Calculated properties

Zr2CoGa3 (P6_3/mmc) | DFT-r2SCAN | mean net atomic charge of Zr from Bader analysis: 1.21 e | mean net atomic charge of Co from Bader analysis: -0.59 e | mean net atomic charge of Ga from Bader analysis: -0.61 e
NiPdAuZn (F-43m) | DFT-r2SCAN | mean net atomic charge of Ni from Bader analysis: 0.25 e | mean net atomic charge of Pd from Bader analysis: -0.30 e | mean net atomic charge of Au from Bader analysis: -0.55 e | mean net atomic charge of Zn from Bader analysis: 0.60 e
WAlSi (I4mm) | DFT-r2SCAN | mean net atomic charge of W from Bader analysis: -1.17 e | mean net atomic charge of Al from Bader analysis: 1.86 e | mean net atomic charge of Si from Bader analysis: -0.69 e
Sc8O3N5 (R-3m) | DFT-r2SCAN | mean net atomic charge of Sc from Bader analysis: 1.80 e | mean net atomic charge of O from Bader analysis: -1.53 e | mean net atomic charge of N from Bader analysis: -1.96 e
Pt3In5Sn (C2/c) | DFT-r2SCAN | mean net atomic charge of Pt from Bader analysis: -1.36 e | mean net atomic charge of In from Bader analysis: 0.68 e | mean net atomic charge of Sn from Bader analysis: 0.65 e
Ta2S (P4/nmm) | r²SCAN+rVV10 | mean net atomic charge of Ta from Bader analysis: 0.59 e | mean net atomic charge of S from Bader analysis: -1.18 e
KGdP4O12 (P2_1) | DFT-r2SCAN | mean net atomic charge of K from Bader analysis: 0.89 e | mean net atomic charge of Gd from Bader analysis: 2.37 e | mean net atomic charge of P from Bader analysis: 3.88 e | mean net atomic charge of O from Bader analysis: -1.57 e
Hf2TiNiPd3As4 (Pm) | DFT-r2SCAN | mean net atomic charge of Hf from Bader analysis: 1.73 e | mean net atomic charge of Ti from Bader analysis: 1.44 e | mean net atomic charge of Ni from Bader analysis: -0.16 e | mean net atomic charge of Pd from Bader analysis: -0.45 e | mean net atomic charge of As from Bader analysis: -0.85 e
Ag3SeS (C2/m) | DFT-r2SCAN | mean net atomic charge of Ag from Bader analysis: 0.37 e | mean net atomic charge of Se from Bader analysis: -0.45 e | mean net atomic charge of S from Bader analysis: -0.67 e
AgPdSbSe3 (P2_12_12_1) | r²SCAN+rVV10 | mean net atomic charge of Ag from Bader analysis: 0.32 e | mean net atomic charge of Pd from Bader analysis: 0.14 e | mean net atomic charge of Sb from Bader analysis: 0.95 e | mean net atomic charge of Se from Bader analysis: -0.47 e
Yb4Bi3 (I-43d) | r²SCAN+rVV10 | mean net atomic charge of Yb from Bader analysis: 1.35 e | mean net atomic charge of Bi from Bader analysis: -1.80 e
SrPd4Al6 (P-6m2) | DFT-r2SCAN | mean net atomic charge of Sr from Bader analysis: 1.36 e | mean net atomic charge of Pd from Bader analysis: -2.58 e | mean net atomic charge of Al from Bader analysis: 1.49 e
C17H12O5 (P2_1) | r²SCAN+rVV10 | mean net atomic charge of C from Bader analysis: 0.29 e | mean net atomic charge of H from Bader analysis: 0.08 e | mean net atomic charge of O from Bader analysis: -1.16 e
Sc2HfRh3 (P4/mmm) | DFT-r2SCAN | mean net atomic charge of Sc from Bader analysis: 1.58 e | mean net atomic charge of Hf from Bader analysis: 1.66 e | mean net atomic charge of Rh from Bader analysis: -1.61 e
MgCr3(SO4)6 (P1) | r²SCAN+U | mean net atomic charge of Mg from Bader analysis: 1.79 e | mean net atomic charge of Cr from Bader analysis: 2.07 e | mean net atomic charge of S from Bader analysis: 4.11 e | mean net atomic charge of O from Bader analysis: -1.36 e
FeRh3Ga2 (P4/mmm) | DFT-r2SCAN | mean net atomic charge of Fe from Bader analysis: 0.72 e | mean net atomic charge of Rh from Bader analysis: -0.67 e | mean net atomic charge of Ga from Bader analysis: 0.65 e
Sr6Bi2SbI3 (C2/m) | r²SCAN+rVV10 | mean net atomic charge of Sr from Bader analysis: 1.43 e | mean net atomic charge of Bi from Bader analysis: -1.97 e | mean net atomic charge of Sb from Bader analysis: -2.01 e | mean net atomic charge of I from Bader analysis: -0.89 e
Y2NiPd3Al4 (P-4m2) | DFT-r2SCAN | mean net atomic charge of Y from Bader analysis: 1.77 e | mean net atomic charge of Ni from Bader analysis: -1.49 e | mean net atomic charge of Pd from Bader analysis: -2.66 e | mean net atomic charge of Al from Bader analysis: 1.48 e
Sr3CuZn3 (C2/m) | DFT-r2SCAN | mean net atomic charge of Sr from Bader analysis: 1.25 e | mean net atomic charge of Cu from Bader analysis: -0.83 e | mean net atomic charge of Zn from Bader analysis: -0.97 e
La3Y13O24 (C2) | DFT-r2SCAN | mean net atomic charge of La from Bader analysis: 2.09 e | mean net atomic charge of Y from Bader analysis: 2.21 e | mean net atomic charge of O from Bader analysis: -1.46 e
MnSnO4 (I-4m2) | r²SCAN+U | mean net atomic charge of Mn from Bader analysis: 2.04 e | mean net atomic charge of Sn from Bader analysis: 2.64 e | mean net atomic charge of O from Bader analysis: -1.17 e
Mg4RhZn3 (P4/mmm) | DFT-r2SCAN | mean net atomic charge of Mg from Bader analysis: 1.56 e | mean net atomic charge of Rh from Bader analysis: -2.38 e | mean net atomic charge of Zn from Bader analysis: -1.29 e
Mn2FeRh9 (P4/mmm) | DFT-r2SCAN | mean net atomic charge of Mn from Bader analysis: 0.92 e | mean net atomic charge of Fe from Bader analysis: 0.79 e | mean net atomic charge of Rh from Bader analysis: -0.29 e
La2YCu2Ga2 (R-3m) | DFT-r2SCAN | mean net atomic charge of La from Bader analysis: 0.81 e | mean net atomic charge of Y from Bader analysis: 1.66 e | mean net atomic charge of Cu from Bader analysis: -0.76 e | mean net atomic charge of Ga from Bader analysis: -0.89 e